Simulation summary

near-interfacial Si-site C in the SiO2/4H-SiC(1-100) system, 0.3 Å deep in the a-SiO2 layer measured from interface 1, bonded to 1 C and 3 O / DFT-r2SCAN (remark: one site in one model; involves a charge that breaks a bond of the interface's own; the same calculation in HSE06 missed its lab check) / defect effective U parameter centered on charge state 0 4.03 eV